compound	space group	case	method	mean electron mass [m_e]
C4H12Pb	No. 62	-	r²SCAN+rVV10	0.56
post-perovskite MgGeO3	No. 63	external pressure of 4 GPa	SCAN+rVV10	0.31